Pd<sub>3</sub>AsSe(001) surface (C2/m), 12.8 Å film by DFT-r2SCAN -> electron work function 4.98 eV
CaYO4 (Cm), (010) surface, 3.7 Å film by SOGGA -> electron work function 4.74 eV
PdNi<sub>2</sub>InSb(11-20) surface (P3m1), 4.2 Å film by r2SCAN+rVV10 -> electron work function 4.53 eV
BaMgAuGa<sub>2</sub>(100) surface (Imm2), 6.7 Å film by HISS+SOC -> electron work function 3.14 eV
Ti3AgS6 (R-3), (11-20) surface, 8.8 Å film by r2SCAN+D3(BJ)-ATM -> electron work function 5.36 eV
Sc<sub>6</sub>ZnAl<sub>5</sub>(010) surface (Cmmm), 7.1 Å film by DFT-r2SCAN -> electron work function 4.12 eV
Mo4Cr5 (I4/mmm), (110) surface, 12.6 Å film by DFT-HSE06 -> electron work function 4.82 eV
MoAl(110) surface (Fd-3m), 8.7 Å film by HSEsol -> electron work function 4.79 eV
Sr<sub>4</sub>CaZn(110) surface (P4/mmm), 11.1 Å film by DFT-PBEsol -> electron work function 2.66 eV
RhPd<sub>4</sub>(10-11) surface (R-3m), 7.1 Å film by GAM -> electron work function 4.75 eV
ordered Ta<sub>3</sub>W<sub>0.5</sub>Mo<sub>0.5</sub>(100) surface (I4/mmm), 11.4 Å film by HISS -> electron work function 5.01 eV
ScTi3In3 (P63/m), (0001) surface, 9.4 Å film by HISS -> electron work function 4.19 eV
Ta<sub>3</sub>B<sub>2</sub>, (101) thin film, about 9 Å thick by DFT-HSE06 -> electron work function 3.88 eV
Rb<sub>3</sub>K<sub>2</sub>AgSb<sub>2</sub>(10-10) surface (R-3m), 8.7 Å film by DFT-PBEsol -> electron work function 2.36 eV
CaRhGa<sub>3</sub>(100) surface (I4mm), 10.5 Å film by DFT-r2SCAN -> electron work function 3.89 eV
Ti2NiZn5 (I4/mmm), (100) surface, 3.8 Å film by PBEsol+SOC -> electron work function 4.07 eV
Hf<sub>2</sub>As(10-10) surface (P-62m), 6.2 Å film by HSE12 -> electron work function 3.73 eV
YZn<sub>2</sub>Ga(10-10) surface (P6<sub>3</sub>/mmc), 3.7 Å film by DFT-PBEsol -> electron work function 3.47 eV
MgTiAuAg(110) surface (F-43m), 4.6 Å film by DFT-HSE06 -> electron work function 4.14 eV
Ti<sub>4</sub>GaSn(11-20) surface (P-6m2), 9.2 Å film by DFT-HSE06 -> electron work function 4.47 eV
Sc<sub>2</sub>SnN, (11-20) thin film, about 10 Å thick (on the ordered crystal's own axes), with Y for the outermost Sc by DFT-r2SCAN -> electron work function 2.84 eV
Y<sub>5</sub>Ru<sub>4</sub>Ni(110) surface (P4/mmm), 4.8 Å film by DFT-HSE06 -> electron work function 2.89 eV
V<sub>4</sub>ZnC<sub>2</sub>S(11-20) surface (P-6m2), 4.5 Å film by N12 -> electron work function 4.24 eV
LaCu2P2 (I4/mmm), (100) surface, 7.7 Å film by DFT-HSE06 -> electron work function 4.19 eV